DFT results

Task: estimate the a learned potential, which relaxed it where DFT didn't result for SrPtB (P213).
Answer: MLIP-relaxed volume 18.28 A^3/atom, formation energy of the structure optimised solely with a machine-learnt potential -0.463 eV per atom and energy above the convex hull after relaxation with a machine-learned potential alone 188 meV per atom

Task: estimate the a learned potential, which relaxed it where DFT didn't result for PSYZr (R3m, No. 160).
Answer: MLIP-relaxed volume 19.53 A^3/atom, formation energy of the structure optimised solely with a machine-learnt potential -1.845 eV per atom and energy above the convex hull after relaxation with a machine-learned potential alone 82 meV per atom

Task: estimate the a learned potential, which relaxed it where DFT didn't result for AsNbSe (Immm, No. 71).
Answer: MLIP-relaxed volume 18.44 A^3/atom, formation energy of the structure optimised solely with a machine-learnt potential -0.739 eV per atom and energy above the convex hull after relaxation with a machine-learned potential alone 68 meV per atom

Q: What does a learned potential, which relaxed it where DFT didn't give for I2IrLa2 (P63/mmc, No. 194)?
A: The MLIP-relaxed volume is 34.20 A^3/atom, the formation energy of the structure optimised solely with a machine-learnt potential is -1.118 eV per atom and the energy above the convex hull after relaxation with a machine-learned potential alone is 186 meV per atom.

Q: What does a learned potential, which relaxed it where DFT didn't give for CaLa2Ir3C3 (Pmmm)?
A: The MLIP-relaxed volume is 18.21 A^3/atom, the formation energy of the structure optimised solely with a machine-learnt potential is -0.292 eV per atom and the energy above the convex hull after relaxation with a machine-learned potential alone is 177 meV per atom.

Q: What does a learned potential, which relaxed it where DFT didn't give for Zr6PtCd (Pm-3)?
A: The MLIP-relaxed volume is 20.64 A^3/atom, the formation energy of the structure optimised solely with a machine-learnt potential is -0.309 eV per atom and the energy above the convex hull after relaxation with a machine-learned potential alone is 34 meV per atom.

Task: estimate the a learned potential, which relaxed it where DFT didn't result for CuTi3N2 (P-3m1).
Answer: MLIP-relaxed volume 11.38 A^3/atom, formation energy of the structure optimised solely with a machine-learnt potential -1.197 eV per atom and energy above the convex hull after relaxation with a machine-learned potential alone 87 meV per atom

Q: What does a learned potential, which relaxed it where DFT didn't give for Ag3La3Lu4Pd2 (P4/mmm, No. 123)?
A: The MLIP-relaxed volume is 24.17 A^3/atom, the formation energy of the structure optimised solely with a machine-learnt potential is -0.444 eV per atom and the energy above the convex hull after relaxation with a machine-learned potential alone is 17 meV per atom.

Q: What does a learned potential, which relaxed it where DFT didn't give for HLi2PdRh (P4/nmm, No. 129)?
A: The MLIP-relaxed volume is 10.55 A^3/atom, the formation energy of the structure optimised solely with a machine-learnt potential is -0.207 eV per atom and the energy above the convex hull after relaxation with a machine-learned potential alone is 146 meV per atom.

Q: What does a learned potential, which relaxed it where DFT didn't give for CuZr (Pm-3m, No. 221)?
A: The MLIP-relaxed volume is 17.11 A^3/atom, the formation energy of the structure optimised solely with a machine-learnt potential is -0.081 eV per atom and the energy above the convex hull after relaxation with a machine-learned potential alone is 54 meV per atom.

Q: What does a learned potential, which relaxed it where DFT didn't give for HgNbO3 (C2/m, No. 12)?
A: The MLIP-relaxed volume is 17.04 A^3/atom, the formation energy of the structure optimised solely with a machine-learnt potential is -2.100 eV per atom and the energy above the convex hull after relaxation with a machine-learned potential alone is 39 meV per atom.

Q: What does the learned potential PET-MAD, at its own relaxed structure and not DFT's give for CMo2Sc (I4/mmm, No. 139)?
A: The MLIP-relaxed volume is 14.63 A^3/atom, the formation energy of the structure optimised solely with a machine-learnt potential is -0.349 eV per atom and the energy above the convex hull after relaxation with a machine-learned potential alone is -18 meV per atom.

Task: estimate the a learned potential, which relaxed it where DFT didn't result for NbIn3SiP (P4/nmm).
Answer: MLIP-relaxed volume 20.23 A^3/atom, formation energy of the structure optimised solely with a machine-learnt potential -0.309 eV per atom and energy above the convex hull after relaxation with a machine-learned potential alone 67 meV per atom

Q: What does a learned potential, which relaxed it where DFT didn't give for CaH3Pt (Pm-3m, No. 221)?
A: The MLIP-relaxed volume is 10.06 A^3/atom, the formation energy of the structure optimised solely with a machine-learnt potential is -0.501 eV per atom and the energy above the convex hull after relaxation with a machine-learned potential alone is 53 meV per atom.

Task: estimate the the learned potential PET-MAD, at its own relaxed structure and not DFT's result for AlNbW2 (P42/mmc, No. 131).
Answer: MLIP-relaxed volume 16.02 A^3/atom, formation energy of the structure optimised solely with a machine-learnt potential -0.122 eV per atom and energy above the convex hull after relaxation with a machine-learned potential alone 75 meV per atom

Q: What does a learned potential, which relaxed it where DFT didn't give for FH2NiYb (P4/mmm, No. 123)?
A: The MLIP-relaxed volume is 10.52 A^3/atom, the formation energy of the structure optimised solely with a machine-learnt potential is -1.076 eV per atom and the energy above the convex hull after relaxation with a machine-learned potential alone is 369 meV per atom.

Q: What does a learned potential, which relaxed it where DFT didn't give for CoGeMoTc5 (Pmm2, No. 25)?
A: The MLIP-relaxed volume is 13.82 A^3/atom, the formation energy of the structure optimised solely with a machine-learnt potential is 0.006 eV per atom and the energy above the convex hull after relaxation with a machine-learned potential alone is 81 meV per atom.

Task: estimate the a learned potential, which relaxed it where DFT didn't result for Hf2HgN2Se2 (P-3m1, No. 164).
Answer: MLIP-relaxed volume 18.53 A^3/atom, formation energy of the structure optimised solely with a machine-learnt potential -1.229 eV per atom and energy above the convex hull after relaxation with a machine-learned potential alone 169 meV per atom

Task: estimate the a learned potential, which relaxed it where DFT didn't result for GaPdRh (Pnma, No. 62).
Answer: MLIP-relaxed volume 13.91 A^3/atom, formation energy of the structure optimised solely with a machine-learnt potential -0.604 eV per atom and energy above the convex hull after relaxation with a machine-learned potential alone 17 meV per atom

Task: estimate the a learned potential, which relaxed it where DFT didn't result for Sb3Zr4 (I-43d, No. 220).
Answer: MLIP-relaxed volume 22.39 A^3/atom, formation energy of the structure optimised solely with a machine-learnt potential -0.807 eV per atom and energy above the convex hull after relaxation with a machine-learned potential alone 43 meV per atom

Task: estimate the the learned potential PET-MAD, at its own relaxed structure and not DFT's result for NaPtO2 (Pmmm).
Answer: MLIP-relaxed volume 11.71 A^3/atom, formation energy of the structure optimised solely with a machine-learnt potential -1.033 eV per atom and energy above the convex hull after relaxation with a machine-learned potential alone 135 meV per atom

Q: What does a learned potential, which relaxed it where DFT didn't give for BBeTi (P63/mmc, No. 194)?
A: The MLIP-relaxed volume is 9.63 A^3/atom, the formation energy of the structure optimised solely with a machine-learnt potential is -0.544 eV per atom and the energy above the convex hull after relaxation with a machine-learned potential alone is 71 meV per atom.

Q: What does a learned potential, which relaxed it where DFT didn't give for Al3IrMg3Si2 (P-62m, No. 189)?
A: The MLIP-relaxed volume is 16.92 A^3/atom, the formation energy of the structure optimised solely with a machine-learnt potential is -0.363 eV per atom and the energy above the convex hull after relaxation with a machine-learned potential alone is 55 meV per atom.

Task: estimate the a learned potential, which relaxed it where DFT didn't result for As2SiSr (P3m1, No. 156).
Answer: MLIP-relaxed volume 25.91 A^3/atom, formation energy of the structure optimised solely with a machine-learnt potential -0.310 eV per atom and energy above the convex hull after relaxation with a machine-learned potential alone 435 meV per atom

Task: estimate the a learned potential, which relaxed it where DFT didn't result for Be2P2Sc2Y (R-3m, No. 166).
Answer: MLIP-relaxed volume 17.03 A^3/atom, formation energy of the structure optimised solely with a machine-learnt potential -1.040 eV per atom and energy above the convex hull after relaxation with a machine-learned potential alone 43 meV per atom

Q: What does a learned potential, which relaxed it where DFT didn't give for In2MgTe3 (Immm, No. 71)?
A: The MLIP-relaxed volume is 28.26 A^3/atom, the formation energy of the structure optimised solely with a machine-learnt potential is -0.552 eV per atom and the energy above the convex hull after relaxation with a machine-learned potential alone is 82 meV per atom.

Task: estimate the the learned potential PET-MAD, at its own relaxed structure and not DFT's result for Ba4Bi4I3 (I4/mmm, No. 139).
Answer: MLIP-relaxed volume 41.02 A^3/atom, formation energy of the structure optimised solely with a machine-learnt potential -1.348 eV per atom and energy above the convex hull after relaxation with a machine-learned potential alone 66 meV per atom

Task: estimate the a learned potential, which relaxed it where DFT didn't result for AsGaNiPt4 (P4/mmm, No. 123).
Answer: MLIP-relaxed volume 14.75 A^3/atom, formation energy of the structure optimised solely with a machine-learnt potential -0.387 eV per atom and energy above the convex hull after relaxation with a machine-learned potential alone 46 meV per atom

Q: What does a learned potential, which relaxed it where DFT didn't give for LaTiN2 (P4/nmm)?
A: The MLIP-relaxed volume is 14.22 A^3/atom, the formation energy of the structure optimised solely with a machine-learnt potential is -1.514 eV per atom and the energy above the convex hull after relaxation with a machine-learned potential alone is 107 meV per atom.

Task: estimate the the learned potential PET-MAD, at its own relaxed structure and not DFT's result for BeN2Th (Cmc21, No. 36).
Answer: MLIP-relaxed volume 13.97 A^3/atom, formation energy of the structure optimised solely with a machine-learnt potential -1.596 eV per atom and energy above the convex hull after relaxation with a machine-learned potential alone -3 meV per atom

Task: estimate the a learned potential, which relaxed it where DFT didn't result for CaH8Re (Amm2, No. 38).
Answer: MLIP-relaxed volume 8.54 A^3/atom, formation energy of the structure optimised solely with a machine-learnt potential -0.079 eV per atom and energy above the convex hull after relaxation with a machine-learned potential alone 127 meV per atom

Q: What does a learned potential, which relaxed it where DFT didn't give for KLi2N2Ni2 (Cmmm, No. 65)?
A: The MLIP-relaxed volume is 14.40 A^3/atom, the formation energy of the structure optimised solely with a machine-learnt potential is -0.259 eV per atom and the energy above the convex hull after relaxation with a machine-learned potential alone is -11 meV per atom.